DFT results

crystal	symmetry	case	method	remark	computed band gap [eV]
Ca4PbO5	I4	cell parameters taken from Sr4PbO5	HSE06	-	3.84
Pd5SnSe2	I4/mmm	(001) plane strained biaxially by -3%	HSE06+D3(BJ)	-	0.00
Ca2BeSbBi	Cmc21	-	HSE06	-	0.78
MgLa2TiO6	R-3	-	PBE0	-	5.79
ScHfZr2	Cmmm	-	HSE06	-	0.00
MgZn4S4Se	R3m	+3% biaxial strain in the (0001) plane, other dimensions held	HSE06	-	2.62
SbP5	Cm	on the lattice of AsP5	r2SCAN+D3(BJ)	-	0.21
CdHg5S2Se4	P1	+1% biaxial strain in the (001) plane	r²SCAN	-	0.00
SrPdF6	Fm-3m	cell parameters taken from CaPdF6	HSE06	-	4.77
Ta2HfSiC4	P3m1	-	HSE06	-	0.00
ordered In0.5Ga0.5P0.5Sb0.5	Pmm2	(100) plane strained biaxially by +2%	HSE06	-	0.00
Sn2Si2Ge3C	Cmm2	-	HSE12s	-	0.00
In2Ga3AsBi4	R3m	-	HSE06	-	0.00
half-Heusler TiPdGe	-	-	HSE06	-	0.99
CsCoS2	Immm	-	HSE06	doubtful	1.03
ordered ZrGe0.5Si0.5O4	I-4	-	HSE06	-	5.92